| compound | space group | case | theory | remark | result |
|---|---|---|---|---|---|
| CdZnO2 | P63/mmc | - | r²SCANh | - | average volume per atom 15.1 Å³ per atom |
| Ba$_{2}$IrCu | R3m | ε$_{biax}$ = -0.75% in the (0001) plane | PET-OMAD-S (machine-learned potential) | - | total energy per atom referenced to zero strain 1.087 meV per atom; average in-plane normal stress (+ tensile, − compressive) -0.684 GPa |
| CdHgZnSe3 | Imm2 | - | LDA | - | average volume per atom 25.7 Å³ per atom |
| HfSi$_{5}$C$_{4}$Ge$_{2}$ | P3m1 | - | MS1 | - | formation energy 0.20 eV per atom |
| orthorhombic GeS | - | uniaxial [001] strain of -1.6% | rVV10 | - | total energy per atom referenced to zero strain 0.402 meV per atom; uniaxial stress (tension positive) -0.368 GPa |
| FrOsF$_{6}$ | R$\bar{3}$m | ε$_{biax}$ = -2% in the (10$\bar{1}$0) plane | r2SCAN | without LO-TO splitting | ω$_{max}$(Γ) 677 cm⁻¹ |
| Ti$_{2}$WRh | P4/mmm | - | r2SCAN | - | bulk resistivity at room temperature 14.9 μΩ-cm |
| MgBeZn2Se4 | R3m | - | PET-OMAD-S (machine-learned potential) | - | minimum optical phonon frequency ω$_{min}$ at the Γ point (imaginary modes negative) 41.95 cm⁻¹ |
| Mg$_{2}$PAt | I$\bar{4}$2d | - | TASK | - | electron effective mass m* 0.22 mₑ |
| LuNi$_{4}$Ge | F$\bar{4}$3m | lattice fixed to that of LuNi$_{4}$Sn | r2SCAN | - | average nearest-neighbour interatomic distance 2.581 Å; mean Ge-site bond distance (CN = 16) 2.903 Å |
| Bi$_{4}$As$_{2}$Se$_{3}$ | P$\bar{3}$m1 | uniaxial [1$\bar{1}$00] strain of -3% | SevenNet-l3i5+D3(BJ) (machine-learned potential) | - | minimum optical phonon frequency ω$_{min}$ at the Γ point (imaginary modes negative) 29.19 cm⁻¹ |
| Ga$_{2}$AsP | Cm | - | r2SCAN | - | Hill shear modulus 51.39 GPa; Young's modulus (Voigt–Reuss–Hill average) 126.9 GPa; maximum phonon frequency at Γ (simulation cell) 356.7 cm⁻¹; alloy formation enthalpy from the P63mc parent compounds GaAs and GaP 8.375 meV per atom; ν$_{VRH}$ 0.235; empirically estimated Vickers hardness 7.759 GPa |
| tetragonal HfNbO₄ | I4₁md, No. 109 | - | PET-OMat-S (machine-learned potential) | - | bulk modulus 208 GPa |
| AgLa$_{2}$Y | I$\bar{4}$m2 | - | r²SCAN+SOC | - | average volume per atom 29.9 Å³ per atom |
| Ga$_{3}$C | R$\bar{3}$m | lattice fixed to that of Al$_{3}$C | PBEsol | - | average nearest-neighbour interatomic distance 2.272 Å; d$_{avg}$ (Ga site to first-shell neighbours) 2.651 Å |
| Al$_{3}$BN$_{4}$ | P$\bar{4}$3m | ε$_{biax}$ = +1% in the (110) plane | PBEsol | - | minimum optical phonon frequency ω$_{min}$ at the Γ point (imaginary modes negative) 328.3 cm⁻¹; average electronic part of the relative permittivity 4.923; direction-averaged n(0) 2.219 |
| MgPbZnSe$_{3}$ | P3m1 | lattice fixed to that of MgHgZnSe$_{3}$ | PBEsol | - | minimum optical phonon frequency ω$_{min}$ at the Γ point (imaginary modes negative) -25.69 cm⁻¹ |
| CdPbS$_{2}$ | P4/mmm | - | r2SCAN | without LO-TO splitting | ω$_{max}$(Γ) 179 cm⁻¹ |
| RuW$_{2}$C$_{2}$N | Amm2 | - | PBEsol | without LO-TO splitting | ω$_{max}$(Γ) 738 cm⁻¹ |
| GaAlAsSb | P3m1 | ε$_{biax}$ = -3.6% in the (0001) plane | PET-OMat-S (machine-learned potential) | - | total energy per atom referenced to zero strain 29.41 meV per atom; average in-plane normal stress (+ tensile, − compressive) -5.087 GPa |
| MgScSn$_{2}$ | P4/mmm | - | HSE06 | - | bulk modulus 64 GPa |
| MgRuNiAl | F$\bar{4}$3m | - | HSE06 | - | formation energy -0.48 eV per atom |
| Cd$_{5}$STe$_{4}$ | R3m | uniaxial [1$\bar{1}$00] strain of +1.6% | HSE06 | - | average volume per atom 33.4 Å³ per atom |
| CuGa$_{5}$Te$_{8}$ | P$\bar{4}$2m | - | ωB97X | - | theoretical bandgap 5.22 eV |
| CaBi | P6$_{3}$/mmc | - | HSE06 | - | D(E) averaged from about 0.4 eV below to about 0.4 eV above E$_{F}$ 0.241 states/eV per atom |
| SnSi$_{6}$C$_{7}$ | I$\bar{4}$m2 | - | PBEsol | - | Hill shear modulus 162.5 GPa; Young's modulus (Voigt–Reuss–Hill average) 386.6 GPa; c$_{11}$ 463.3 GPa; c$_{12}$ 28.30 GPa; c$_{13}$ 132.4 GPa |
| MgIrCu$_{2}$ | P4/mmm | - | r2SCAN | - | crystallographic density D$_{x}$ 10.74 g/cm^3; average nearest-neighbour interatomic distance 2.650 Å; unit-cell edge length a 3.781 Å; unit-cell parameter c 3.715 Å; mean Ir-site bond distance (CN = 12) 2.658 Å |
| HfZr$_{3}$C$_{4}$ | I4/mmm | - | PBEsol | - | minimum optical phonon frequency ω$_{min}$ at the Γ point (imaginary modes negative) 181.0 cm⁻¹ |
| Zn4SeTe3 | P4/mmm | - | PBEsol | - | bulk modulus 66 GPa |
| NiTe | R$\bar{3}$m | uniaxial [1$\bar{1}$00] strain of +1% | HSE06+D3(BJ) | - | D(E) averaged from about 0.2 eV below to about 0.2 eV above E$_{F}$ 0.471 states/eV per atom; ⟨v$_{F}$⟩ 7.251 10⁵ m/s; total energy per atom referenced to zero strain 0.069 meV per atom; uniaxial stress (tension positive) 0.262 GPa |
| SrNiTeO$_{6}$ | P312 | - | HSE06 | - | theoretical smallest direct gap 3.334 eV |
| B$_{2}$NSb | R3m | - | r2SCAN | without LO-TO splitting | ω$_{max}$(Γ) 1124 cm⁻¹ |